DFT results

crystal, functional, smallest direct bandgap in single-shot GW (G₀W₀) with spin–orbit effects [eV], calculated offset of the smallest direct gap above the band gap in G0W0 with SOC [eV]
tetragonal SnZnNa2S4, G0W0@r2SCAN (with r2SCAN's spin-orbit coupling added), 3.72, 0.00